Simulation summary

Q: What does PBEsol+D3 give for the C_Se defect in B4 MgSe (1 out of 24)?
A: The net spin magnetisation per cell is 2 μB.

Q: What does HSE06 give for the (010) surface plane of MgCd2STe2 (Cm, monoclinic) (8.8 Å thick layer)?
A: The calculated bandgap energy is 2.75 eV.

Q: What does r2SCAN give for the (100) surface plane of SrMnIrP2 (I-4m2, tetragonal) (3.9 Å thick layer)?
A: The work function Φ is 4.46 eV.

Q: What does r2SCAN give for NiPt3Pd8Tl4 (I4/mmm, tetragonal)?
A: The ρ is 14.55 g/cm³, the mean nearest-neighbor separation is 2.791 Å, the lattice constant a is 8.185 Å, the c lattice constant is 7.882 Å, the mean separation ⟨d⟩ between platinum and its 12 closest neighbors is 2.871 Å and the mean separation ⟨d⟩ between nickel and its 12 closest neighbors is 2.824 Å.